Calculated properties

hybrid DFT (HSE06) predicts that the (100) surface plane of Ni$_7$HfAs$_2$ [I4/mmm, #139] (d$_{slab}$ = 5.6 Å) (remark: doubtful: it includes the strain energy of another functional's geometry) has a surface energy per unit area of 1.65 J m-2.
PET-OMAD-S (machine-learned potential) predicts that the (11-20) surface of Y2GaTe [R-3m] (10.1 Å film) has a surface energy per unit area of 1.03 J m-2.
PET-OMAD-S (machine-learned potential) predicts that the (110) surface plane of Sc$_5$Sb$_4$S [I4/mmm, #139] (d$_{slab}$ = 11.4 Å) has a surface energy per unit area of 0.52 J m-2.
rev-vdW-DF2 predicts that the (001) surface of VMo2 [I4/mmm] (9.2 Å film) (remark: doubtful: it includes the strain energy of another functional's geometry) has a surface energy per unit area of 3.83 J m-2.
DFT (PBEsol) gives the (101) surface plane of AgF$_2$ [I4/mcm, #140] (d$_{slab}$ = 6.1 Å) a surface energy per unit area of 0.20 J m-2.
r²SCAN+rVV10 gives the (11-20) surface of 2H-BaNiO3 [P63/mmc] (11.2 Å film) a surface energy per unit area of 1.20 J m-2.
WC predicts that the (110) surface plane of rutile RuO$_2$ (d$_{slab}$ = 15.8 Å) (remark: doubtful: it includes the strain energy of another functional's geometry) has a surface energy per unit area of 1.31 J m-2.
PET-OMat-S (machine-learned potential) predicts that the (010) surface plane of CdMgS$_2$ [Pmc2$_1$, #26] (d$_{slab}$ = 14.1 Å) has a surface energy per unit area of 0.35 J m-2.
SCAN+rVV10 gives the (11-20) surface of Li2MgZnN2 [R3m] (8.7 Å film) (remark: doubtful: it includes the strain energy of another functional's geometry) a surface energy per unit area of 1.51 J m-2.
vdW-DF-cx predicts that the (110) surface plane of Heusler AlNi$_2$Hf (d$_{slab}$ = 10.6 Å) (remark: doubtful: it includes the strain energy of another functional's geometry) has a surface energy per unit area of 2.12 J m-2.
DFT (r2SCAN) predicts that the (110) surface plane of PdSr$_3$Ba [Cmc2$_1$, #36] (d$_{slab}$ = 22.2 Å) (remark: doubtful: it includes the strain energy of another functional's geometry) has a surface energy per unit area of 0.51 J m-2.
EAM (force field) gives the (100) surface of TaWMo [I4mm] (12.7 Å film) a surface energy per unit area of 2.64 J m-2.
DFT (r2SCAN) gives the (010) surface plane of GaInSc$_3$N$_5$ [Imm2, #44] (d$_{slab}$ = 4.5 Å) a surface energy per unit area of 1.05 J m-2.
PET-OMAD-S (machine-learned potential) predicts that the (110) surface plane of Zn$_5$Zr$_4$Ca [P4/mmm, #123] (d$_{slab}$ = 7.1 Å) has a surface energy per unit area of 1.44 J m-2.
HISS predicts that the (110) surface plane of GaCuPt$_4$ [C2/m, #12] (d$_{slab}$ = 10.8 Å) (remark: doubtful: it includes the strain energy of another functional's geometry) has a surface energy per unit area of 1.81 J m-2.
PET-MAD-S 1.6 (machine-learned potential) predicts that the (001) surface plane of eta-Sn$_4$Au [Ccce, #68] (d$_{slab}$ = 9.8 Å) has a surface energy per unit area of 0.44 J m-2.
DFT (PBEsol) gives the (10$\bar{1}$0) surface plane of GaMnTiC [P6$_3$mc, #186] (d$_{slab}$ = 12.8 Å) a surface energy per unit area of 2.72 J m-2.
MACE-MPA-0 (machine-learned potential) predicts that the (110) surface plane of Ga$_2$Si$_2$O$_7$ [C2/m, #12] (d$_{slab}$ = 9.7 Å) has a surface energy per unit area of 0.40 J m-2.
hybrid DFT (HSE06) predicts that the (11$\bar{2}$0) surface plane of ZrMgSe$_2$ [P6$_3$/mmc, #194] (d$_{slab}$ = 9.3 Å) (remark: doubtful: it includes the strain energy of another functional's geometry) has a surface energy per unit area of 1.11 J m-2.
DFT (r2SCAN) gives the (110) surface plane of L21 InPd$_2$Sc (d$_{slab}$ = 4.6 Å) a surface energy per unit area of 1.20 J m-2.
PET-OMat-S (machine-learned potential) gives the (11$\bar{2}$0) surface plane of Sc$_2$Y$_3$ [R$\bar{3}$m, #166] (d$_{slab}$ = 6.8 Å) a surface energy per unit area of 1.00 J m-2.
DFT (r2SCAN) predicts that the (100) surface of Zr4PtZn [C2/m] (5.4 Å film) (remark: doubtful: it includes the strain energy of another functional's geometry) has a surface energy per unit area of 2.14 J m-2.
MACE-MPA-0 (machine-learned potential) gives the (10$\bar{1}$0) surface plane of hexagonal close-packed Ba (d$_{slab}$ = 3.8 Å) (remark: doubtful) a surface energy per unit area of 0.31 J m-2.
DFT (r2SCAN) predicts that the (11$\bar{2}$0) surface plane of CrKS$_2$ [P$\bar{3}$m1, #164] (d$_{slab}$ = 7.2 Å) has a surface energy per unit area of 0.65 J m-2.